Simulation summary

- Pd2CuAu (space group R-3m, rhombohedral): DFT-r2SCAN D(EF) 0.51 per eV per atom